transition-state theory on optB88-vdW//r2SCAN+rVV10 run on (3 NH₂ + 1 NH₃) per 4 top Al atoms on AlN(0001), Mo(CO)6 adsorbed, 1.00 nm² surface unit cell, gas-phase pressure of 10 Pa (remark: not checked against measurements; the polar slab has an unscreened field) finished: base-10 logarithm of the equilibrium fractional coverage of the intact adsorbate at 250 °C, without reactions = -8.4
r2SCAN+rVV10 run on monoclinic HfO₂, space group P21/c, doped with erbium (6.25% of cation sites) and containing 1.56% compensating oxygen vacancies, lattice-matched to the polar phase's (111) plane under -2% biaxial strain, own minimum-energy orientation, cation disorder from a single Hf₃₀Er₂O₆₃ SQS (remark: the monoclinic phase is strongly distorted) finished: volume per cation = 34.28 Å3, average biaxial film stress σf (compressive negative) = -2.2 GPa
r2SCAN+rVV10 run on β-Si₃N₄(0001) with surface densities of 6.0 nm⁻² for NH₂ and 6.0 nm⁻² for NH, band of the bend of NH bonded to two Si (the highest in wavenumber of 4 such; one mode per cell) at the reacting site before the step N-HfCl3* + NH3 → N-HfCl2(NH2)* + HCl (earlier: HfCl4 binds at N-H and loses Cl as HCl), cell covering 1.5 square nanometres (remark: such values missed their lab check in r2SCAN+rVV10) finished: harmonic vibrational frequency = 1213 cm-1, harmonic band position after H → D exchange = 1003 cm-1
ωB97X-D3(BJ) run on gaseous CS⁺, doublet, cation of: carbon monosulfide finished: zero-point energy = 0.091 eV, harmonic frequency = 1471 cm-1
LAK run on Nb_Hf substitutional defect in the TiN(001)/m-HfO₂(010)/TiN(001) heterostructure, in the m-HfO₂ dielectric, 3.1 Å from the terminating plane of the electrode at interface 1, first shell of 7 O, density per area 9.4×10¹³ cm⁻² (remark: one site in one model; includes another atom's leaving its site; includes a wider rearrangement of the stack; another form of the defect shifts it differently; only its sign was checked against measurements) finished: shift in electron barrier height (positive if the EWF increases) = 0.21 eV
r2SCAN+rVV10 run on free-standing (101)-oriented film of polar orthorhombic HfO₂ (Pmn21, 6 cation layers thick), indexing cell: 3.4 × 5.1 × 3.8 Å, surfaces: bare, face naming: by as-cut polarization (remark: not checked against measurements; the film left that phase as it relaxed, and what it became depends on the search) finished: ⟨dM–O⟩ for μ_2-O at the negative polar surface = 2.02 Å, mean atoms-in-molecules (AIM) charge per O atom bonded to 2 cations at the negative (P−) polar face = -1.27 e, ⟨dM–O⟩ for μ_3-O at the negative polar surface = 2.05 Å, mean atoms-in-molecules (AIM) charge per O atom bonded to 3 cations at the negative (P−) polar face = -1.28 e, ⟨dM–O⟩ for μ_4-O at the negative polar surface = 2.23 Å, mean atoms-in-molecules (AIM) charge per O atom bonded to 4 cations at the negative (P−) polar face = -1.36 e
HSE06 on r2SCAN+rVV10 geometries run on wz-GaN with a cation-site B concentration of 16.7%, relaxed lattice parameters and positions (zero stress), one Ga₄₀B₈N₄₈ SQS, no configurational averaging (remark: this method missed its lab check) finished: calculated E_gap (counting any defect levels) = 3.56 eV
scalar-relativistic LDA run on an isolated pair of neutral Zr and Rh atoms, lowest electronic state found, relative to the separate atoms (remark: not checked against measurements) finished: E_int at R = 0.3 Å = 10662.6 eV, E_int at R = 0.35 Å = 7265.4 eV, E_int at R = 0.4 Å = 5127.6 eV, E_int at R = 0.45 Å = 3596.7 eV, E_int at R = 0.5 Å = 2597.4 eV, E_int at R = 0.6 Å = 1465.8 eV
optB88-vdW//rev-vdW-DF2 run on adsorbed TiI₃ on the Al-terminated γ-TiAl(110) surface (remark: the same calculation in rev-vdW-DF2 missed its lab check on binding energies) finished: ΔG_ads (harmonic approximation, 200 °C, 10 Pa) = -1.61 eV, ΔG_ads (harmonic approximation, 300 °C, 10 Pa) = -1.33 eV, ΔG_ads (harmonic approximation, 400 °C, 10 Pa) = -1.04 eV
r2SCAN+rVV10 run on a shorted capacitor of tetragonal (P4mm) KNbO3 (001) between Rh-ended RhAl(001) electrodes, 17 cation planes thick, ending in NbO2, CsCl-type RhAl strained to fit the film, abrupt single-domain model, planes counted from the interface that the polarization points away from (remark: not checked against measurements; the electrode is strained by up to 5.6%) finished: electronic density of states D(EF) in cation layer 13 = 0.33 per eV per cation, electronic density of states D(EF) in cation layer 14 = 0.0051 per eV per cation, electronic density of states D(EF) in cation layer 15 = 0.40 per eV per cation, electronic density of states D(EF) in cation layer 16 = 0.0064 per eV per cation, electronic density of states D(EF) in cation layer 17 = 0.27 per eV per cation
rev-vdW-DF2 run on CO adsorbed on Rh(111) precovered with 4.0 C per nm², 1.01 nm² cell finished: net Bader charge of the adsorbate = -0.08 e, adsorption-induced work function change = 0.09 eV, highest-frequency harmonic mode of the adsorbate = 2009 cm-1
ωB97M-V//PBE0-D3(BJ) run on gas-phase reaction AlMe2(OiPr) + NH3 → AlMe2(NH2) + iPrOH (remark: not checked against measurements) finished: heat of reaction at 298 K (ΔH, negative if exothermic) = 43.4 kJ/mol, ΔrG (298 K, 1 bar) = 39 kJ/mol, ΔrG (500 K, 1 bar) = 33 kJ/mol, ΔrG (700 K, 1 bar) = 26 kJ/mol
HSE06-D3(BJ)//r2SCAN+rVV10 run on amorphous Al2O3 with 7.2 OH per nm², inhibitor layer of acetic acid (bound by AcOH + OH* → C2H3O2* + H2O), 1.11 nm² cell (remark: r2SCAN+rVV10 missed its lab check on layers' densities and losses; one patch of a glass that a learned potential made; the slab has a lower form) finished: differential adsorption reaction energy per molecule, 0 → 0.9 molecules/nm² (negative = exothermic) = -0.77 eV, differential adsorption reaction energy per molecule, 0.9 → 1.8 molecules/nm² (negative = exothermic) = -0.71 eV, differential adsorption reaction energy per molecule, 1.8 → 2.7 molecules/nm² (negative = exothermic) = -0.78 eV, differential adsorption reaction energy per molecule, 2.7 → 3.6 molecules/nm² (negative = exothermic) = -0.30 eV, differential adsorption reaction energy per molecule, 3.6 → 4.5 molecules/nm² (negative = exothermic) = 0.43 eV
r²SCAN run on PtSi [Pnma, orthorhombic], free-standing [010] nanowire (d = 0.46 nm), Pt₂Si₂ per period, 4 atoms in total (remark: not checked against measurements; the relaxation wasn't fully converged; magnetic here, unlike the bulk, perhaps spuriously) finished: energy per atom relative to the bulk crystal at 0 K = 1.364 eV/atom, surface excess energy based on nominal area at 0 K = 1.67 J/m2
r2SCAN+rVV10 run on clean (0001) facet of Ru, reaction Hf(NEtMe)4 → C12H31HfN4* + H* (by C-H scission; Hf(NEtMe)4 = tetrakis(ethylmethylamido)hafnium) at a full inhibitor layer of (dimethylamino)trimethylsilane (bound by SiMe3(NMe2) → SiC5H14N* + ½ H2; 1.9 per nm²), cell footprint 1.57 nm² (remark: an unconfirmed saddle; the inhibitors move aside, over an unknown barrier) finished: length of the reacting C–H bond in the transition-state structure = 1.53 Å, length of the reacting H–Ru bond in the transition-state structure = 3.22 Å, length of the reacting C–Ru bond in the transition-state structure = 2.28 Å
PBE0-D3(BJ)//ωB97X-D3(BJ) run on gas-phase dissociative ionization e⁻ + SbH2(iPr) → SbH2⁺ + iPr + 2 e⁻ (remark: not checked against measurements) finished: thermochemical threshold Eth(0 K) = 10.77 eV
PBE0-D3(BJ) run on gas-phase reaction FeI3 → FeI2 + I finished: length of the Fe-I bond to the dissociating ligand before dissociation = 2.462 Å, total Wiberg-Mayer bond index to the leaving ligand = 0.87, relaxed force constant of the bond that breaks = 169 N/m, Bader charge of the leaving ligand in the reactant = -0.38 e, electronic dissociation energy to unrelaxed fragments = 196 kJ/mol
r2SCAN+rVV10 run on a-SiBCN (8 at.% H, Si₂₈B₂₄N₅₄C₈H₁₀ supercell), reaction Si-N + H2O → Si-OH + H-N of one molecule with one Si-N bond, at one 1.86 Å bond picked for a low transition state, with the attacked Si bonded to 3 N and 1 C, and the leaving N to 3 Si at angles of 107° and 119° to the bond, before the molecule comes (remark: the glass is a bond-switching model) finished: Bader effective charge of the Si being attacked = 2.89 e, Bader charge q(N) of the leaving atom = -2.25 e
detailed balance with unit sticking on optB88-vdW//rev-vdW-DF2 run on adsorbed SiBrI₃ on Si-terminated tetragonal WSi₂(112) (remark: the same calculation in rev-vdW-DF2 missed its lab check on binding energies; an adsorbate has partly split; some starts fell apart, so it may be short-lived) finished: log10 of the rate constant for desorption in s⁻¹ at 200 °C = -6.4, log10 of the rate constant for desorption in s⁻¹ at 300 °C = -2.5, log10 of the rate constant for desorption in s⁻¹ at 400 °C = 0.2
B2GP-PLYP-D3(BJ)//ωB97X-D3(BJ) run on gaseous WF5(NHtBu), name: (tert-butylamido)pentafluorotungsten (remark: not checked against measurements) finished: vertical IP = 10.44 eV, E(neutral) − E(anion) with both at the neutral equilibrium geometry = 2.04 eV, adiabatic electron affinity (EA_a) = 2.51 eV, VDE (anion) = 2.94 eV
r²SCAN run on GaAs [F4̄3m, cubic], interstitial Zn at the core of the 90° Shockley partial dislocation with Ga core atoms, Burgers vector 1/6⟨112⟩, line along ⟨110⟩, glide plane (111), core structure: glide set, with the double-period reconstruction, one defect per 16.0 Å of line (remark: this method missed its lab check in Si; includes the potential of a charged line, which depends on the cell) finished: dislocation binding energy of the defect with charge +2, positive if attractive = 1.48 eV
r2SCAN-D4//ωB97X-D3(BJ) run on electron-impact ion-pair formation from gas-phase WH₆ giving rearranged WH₅⁺ and H⁻ (remark: not checked against measurements) finished: thermochemical threshold Eth(0 K) = 10.61 eV
r2SCAN + T-matrix run on 4H-SiC [P6₃mc, hexagonal], tantalum at the silicon position, polytype 4H, cubic (k) Si lattice site, charge state q = +1 (remark: not checked against measurements; the defect's scattering is probably a little low; a weak resonance can come from the cell's size) finished: resonance frequency for phonon scattering = 3.5 THz
HSE06 run on alpha-quartz SiO2 [P3221], F on O's site next to a vacancy of O, in its lowest form at each charge (remark: the supercell may bias an open shell's anisotropy; not checked against measurements) finished: lowest principal value of the force dipole tensor at defect charge q = 0 (positive when it dilates the crystal) = -8.0 eV, middle principal value of the elastic dipole tensor Pij at q = 0 (positive = expands the crystal) = -1.1 eV, highest principal component of the elastic dipole tensor, P_max (charge state 0, positive for expansion of the host) = 7.9 eV
ωB97M-V/SMD//B3LYP-D4 run on conversion of HCl + Ge(OH)₃(OGeF(OH)₂) to GeFCl(OH)₂ + Ge(OH)₄ in water, in pure water, 1 M undissociated molecules, continuum solvation only (remark: checked against only a few measurements) finished: free energy of reaction ΔGr (T = 25 °C) = -29.1 kJ/mol, electronic energy difference ΔEel (products minus reactants) = -23.9 kJ/mol
ωB97M-V//ωB97X-D3(BJ) run on gaseous InCl2(AsH3), name: (arsine)dichloroindium finished: In 5s contribution to the orbital from which the electron is removed in vertical ionisation = 40 %, Cl 3p contribution to the orbital from which the electron is removed in vertical ionisation = 26 %, In 5p contribution to the orbital from which the electron is removed in vertical ionisation = 20 %, fraction of the orbital vacated by vertical ionization not spanned by the occupied free-atom shells = 6 %, RMS radius of the vertically ionized orbital = 2.1 Å
scalar-relativistic PBE0 run on an isolated pair of neutral Ni and Y atoms, lowest electronic state found, relative to the separate atoms (remark: not checked against measurements) finished: E_int at R = 1.2 Å = 36.91 eV, E_int at R = 1.3 Å = 21.46 eV, E_int at R = 1.4 Å = 11.96 eV, E_int at R = 1.5 Å = 6.113 eV, E_int at R = 1.6 Å = 2.583 eV, E_int at R = 1.8 Å = -0.756 eV
r2SCAN + transition-state theory with r2SCAN vibrations run on W₅Si₃ [I4/mcm, tetragonal], 0.2 atomic percent excess silicon (remark: this method missed its lab check on diffusion in compounds; leaves out a mechanism that could be faster; a lower path may exist) finished: activation energy for net-transport (non-tracer) diffusion of Si along the c axis at 300 °C = 2.82 eV, log₁₀(Dc / cm² s⁻¹) for net Si transport at 100 °C (non-tracer) = -38.9, log₁₀(Dc / cm² s⁻¹) for net Si transport at 300 °C (non-tracer) = -25.6, log₁₀(Dc / cm² s⁻¹) for net Si transport at 400 °C (non-tracer) = -21.9, D0,c(Si), net-transport diffusivity, not tracer = 0.2 cm²/s, Va of D_Si parallel to the c-axis (net-transport diffusivity, not tracer) = 1.60 atomic volumes
LAK on r2SCAN geometries run on amorphous multicomponent oxide with In, Ga and Zn cations in a mole ratio of 3:2:1, O atom (bonded to 1 In, 2 Ga and 1 Zn at 1.95 to 2.31 Å), undefected host, quenched structure no. 2 (remark: such values missed their lab check; a learned potential made the glass) finished: NQCC C_Q for ¹⁷O = 3.03 MHz
r²SCAN run on CoSi₂ [Fm3̄m, cubic], magnesium interstitial finished: relaxation volume in a 192-site supercell = 12.0 Å3, shortest defect–Si distance = 2.47 Å, QTAIM charge of the Mg defect atom = 1.63 e
ωB97M(2)//PBE0-D3(BJ) run on gas-phase reaction [InMe2(SH)]2 → 2 InMe2(SH) (remark: not checked against measurements) finished: reaction enthalpy for dissociation at 298 K = 141.6 kJ/mol
B3LYP-D4/C-PCM run on second intermediate in the aqueous cleavage of the Ge-F bond of Ge(OH)3-F by water, 3 further explicit waters, in pure water, associative path; at this point: adduct finished: Ge–F(leaving group) distance = 1.884 Å